First-principles data

## BaNiGe (barium nickel germanide) (#62), (100) face, 8.8 Å thin film
HSE06 results
work function φ: 2.83 eV

## Ca-Zr-Ir compound CaZrIr₂ (#123), (110) face, 6.8 Å thin film
PBEsol results
work function φ: 3.86 eV